## CdMg2Rb3F9 (No. 164)
r²SCAN results
E(VB) − E(VB−1): 0.00 eV